Computed values

| Crystal | Functional | Remark | Result |
|---|---|---|---|
| ligand-exchange pathway from AlF<sub>3</sub> + SnCl<sub>4</sub> to AlClF<sub>2</sub> + SnCl<sub>3</sub>F in the gas phase | PBE0-D3(BJ)//ωB97X-D3(BJ) | not checked against measurements | enthalpy change from reactants to products at 298 K 54.4 kJ/mol |
| the gas-phase abstraction Ir(EtCp)(CO)2 + NH2 → Ir(cyclo[C(CH2CH2)CHCHCHCH])(CO)2 + NH3 | ωB97M-V//ωB97X-D3(BJ) | this method missed its lab check on transition metals' reaction enthalpies | enthalpy change from reactants to products at 298 K -23.4 kJ/mol; reaction Gibbs energy Δ<sub>r</sub>G at 100 °C and 1 bar -25.8 kJ/mol; reaction Gibbs energy Δ<sub>r</sub>G at 200 °C and 1 bar -26.7 kJ/mol; reaction Gibbs energy Δ<sub>r</sub>G at 300 °C and 1 bar -27.7 kJ/mol; reaction Gibbs energy Δ<sub>r</sub>G at 400 °C and 1 bar -28.8 kJ/mol |
| the gas-phase abstraction W(CH3)6 + O → W(CH2)(CH3)5 + OH | PBE0-D3(BJ)//ωB97X-D3(BJ) | the same calculation in ωB97M-V missed its lab check on transition metals' reaction enthalpies; a species has a lower, rearranged form | enthalpy change from reactants to products at 298 K -31.7 kJ/mol |
| gas-phase conversion of WBr₄I to WBr₃I₂ via protonolysis by HI with release of HBr | ωB97M-V//ωB97X-D3(BJ) | this method missed its lab check on transition metals' reaction enthalpies; strong spin-orbit coupling is left out | enthalpy change from reactants to products at 298 K 4.8 kJ/mol; reaction Gibbs energy Δ<sub>r</sub>G at 100 °C and 1 bar 6.8 kJ/mol; reaction Gibbs energy Δ<sub>r</sub>G at 200 °C and 1 bar 7.3 kJ/mol; reaction Gibbs energy Δ<sub>r</sub>G at 300 °C and 1 bar 7.7 kJ/mol; reaction Gibbs energy Δ<sub>r</sub>G at 400 °C and 1 bar 8.2 kJ/mol |